Calculated properties

orthorhombic Cu2CdSiS4 (Pmn21), silver replacing cadmium, 1 out of 4 by r²SCAN → lattice parameter a 7.592 Å, length of lattice vector b 6.429 Å, lattice constant c 6.242 Å, ⟨d⟩ from the doped site to its 4 NNs 2.537 Å, relative change in mean atomic volume -0.359 %
Rb3NaW2O8 (P-3m1), Mo substituting for W, 1 in 6 by r²SCAN → lattice parameter a 6.145 Å, lattice constant c 7.901 Å, ⟨d⟩ from the doped site to its 4 NNs 1.770 Å, relative change in mean atomic volume -0.138 %
rhombohedral Ga2Al2BAs5 (R3m) by r²SCAN → lattice parameter a 3.901 Å, lattice constant c 47.93 Å
TaRuSi (Pnma) by r²SCAN → lattice parameter a 6.297 Å, length of lattice vector b 3.841 Å, lattice constant c 7.241 Å, ρ_calc 11.76 g/cm³, mean nearest-neighbour (NN) spacing 2.492 Å, shortest nearest-neighbor distance 2.385 Å
triclinic Ti2Ru5Al3 (P-1), iron replacing aluminum (site 1 of 2), 1 out of 9 by r²SCAN → lattice parameter a 3.037 Å, length of lattice vector b 6.711 Å, lattice constant c 6.722 Å, ⟨d⟩ from the doped site to its 8 NNs 2.582 Å, relative change in mean atomic volume -0.190 %
cubic TiCo4Au (F-43m), niobium replacing titanium, 1 out of 4 by r²SCAN (remark: doubtful) → lattice parameter a 6.737 Å, ⟨d⟩ from the doped site to its 16 NNs 2.831 Å, relative change in mean atomic volume 0.403 %
MgCr3VS8 (R3m), Pb substituting for Cr, 1 in 6 by r²SCAN → lattice parameter a 7.255 Å, lattice constant c 17.08 Å, ⟨d⟩ from the doped site to its 6 NNs 2.663 Å, relative change in mean atomic volume 4.798 %
anti-ThCr2Si2-type La2BiO2, sulfur replacing oxygen, 1 out of 10 by r²SCAN → lattice parameter a 4.139 Å, lattice constant c 14.32 Å, ⟨d⟩ from the doped site to its 4 NNs 2.647 Å, relative change in mean atomic volume 3.723 %
cubic CoNi7 (Fm-3m) by r²SCAN → lattice parameter a 6.969 Å
hexagonal SrPt6Ga4 (P-6m2), mercury replacing gallium (9-fold site), 1 out of 12 by r²SCAN → lattice parameter a 7.370 Å, lattice constant c 3.991 Å, ⟨d⟩ from the doped site to its 9 NNs 2.741 Å, relative change in mean atomic volume 1.979 %
rhombohedral Ba2AgO6I (R-3), bromine replacing iodine, 1 out of 4 by r²SCAN → lattice parameter a 5.981 Å, lattice constant c 14.47 Å, relative change in mean atomic volume -1.888 %
TaMoCN (P3m1), B substituting for C (site 2 of 2), 25% B by r²SCAN → lattice parameter a 2.944 Å, lattice constant c 11.55 Å, ⟨d⟩ from the doped site to its 6 NNs 2.279 Å, relative change in mean atomic volume 1.282 %
orthorhombic ordered Sn0.25Si0.25Ge0.5 (Pmc21), lead replacing tin (site 1 of 2), 1 out of 8 by r²SCAN → lattice parameter a 4.129 Å, length of lattice vector b 8.291 Å, lattice constant c 11.67 Å, ⟨d⟩ from the doped site to its 4 NNs 2.685 Å, relative change in mean atomic volume 0.635 %
triclinic AsTeS2 (P1) by r2SCAN+D3(BJ) → lattice parameter a 4.729 Å, length of lattice vector b 5.972 Å, lattice constant c 8.767 Å
hexagonal silver nickelate (P63/mmc), magnesium replacing silver, 1 out of 8 by r²SCAN → lattice parameter a 2.941 Å, lattice constant c 12.10 Å, ⟨d⟩ from the doped site to its 2 NNs 1.916 Å, relative change in mean atomic volume 0.170 %
tetragonal Rh4CoAl5 (P4/mmm), nickel replacing cobalt, 1 out of 4 by PBEsol → lattice parameter a 2.954 Å, lattice constant c 14.66 Å, ⟨d⟩ from the doped site to its 8 NNs 2.497 Å, relative change in mean atomic volume 0.192 %